{"compound": "Ni2CuGeTe8", "space_group": "P-3m1", "method": "r²SCAN+rVV10", "bulk modulus K [GPa]": 58}
{"compound": "GaRbTe2", "space_group": "I-42d", "method": "DFT-PBEsol", "mass per unit volume [g/cm^3]": 4.66, "signed distance to the hull of all other phases (positive above) [meV/atom]": 40}
{"compound": "BaC2", "space_group": "P42/mnm", "method": "DFT-r2SCAN", "calculated minimum direct band gap [eV]": 2.75, "calculated Eg (with SOC) [eV]": 1.98}
{"compound": "K6Si2H5S4F", "space_group": "P21", "method": "DFT-HSE06", "magnetic moment [Bohr magnetons per atom]": 0.00}